{"formula": "Cs₄HgP₂ (112̄0)", "sg": "R3̄m", "case": "film thickness 9.2 Å", "xc": "vdW-DF3-opt2", "remark": "doubtful: it includes the strain energy of another functional's geometry", "surface energy γ [J/m2]": 0.30}
{"formula": "Mg₉LaY₂", "sg": "R3̄m", "case": "lanthanum-site strontium (SrLa), 1-in-4 replacement", "xc": "mBEEF", "density of states within about 0.4 eV of the Fermi energy [states/eV per atom]": 0.787}
{"formula": "Mn₄ZnGaC₂ (112̄0)", "sg": "P6̄m2", "case": "film thickness 4.3 Å", "xc": "DFT (PBEsol)", "surface energy γ [J/m2]": 2.38}
{"formula": "CoSe", "sg": "R-3m", "case": "sheet, 1 layer", "xc": "rVV10", "formation energy [eV atom⁻¹]": -0.06}
{"formula": "HfV₂WN₂", "sg": "P4mm", "xc": "PBEsol+DMFT", "maximum PM-phase persistent d-shell moment [μ_B]": 0.332, "maximum short-time (τ = 0) d-shell moment [μ_B]": 1.888, "mass enhancement factor": 1.252}
{"formula": "Pu₂Rh₂In", "sg": "P4/mbm", "xc": "DFT (r2SCAN)", "mean atomic volume [A^3/atom]": 21.4}
{"formula": "Au₃Al₃Se₅S", "sg": "Cm", "xc": "HISS", "theoretical band-gap energy [eV]": 2.28}
{"formula": "In4NAs2Sb", "sg": "R3m", "case": "neutral N-on-As antisite (site 1 of 2), 32-atom cell, from the pure elements", "xc": "BEEF-vdW", "remark": "doubtful: it includes the strain energy of another functional's geometry", "E_form [eV]": 0.92}
{"formula": "zirconium diboride (ZrB₂)", "case": "slab cut parallel to the (101̄1) plane, ~13 Å thick, outermost Zr replaced by Ti", "xc": "v2-sregTM", "density of states within about 0.2 eV of the Fermi energy [states/eV per atom]": 0.236}
{"formula": "Ruddlesden–Popper Sr₃Ti₂O₇", "case": "strontium-site tungsten (WSr) (12-fold site), 1-in-12 replacement", "xc": "DFT (r2SCAN)", "substitutional energy [eV]": 8.81}
{"formula": "KLaHfZrO₆", "sg": "Cm", "xc": "mBJ", "remark": "doubtful", "hole effective mass (harmonic mean over directions) [m₀]": 3.073}
{"formula": "BaNbRhAs₂ (100)", "sg": "I4̄m2", "case": "film thickness 8.2 Å", "xc": "DFT (r2SCAN)", "surface energy γ [J/m2]": 1.15}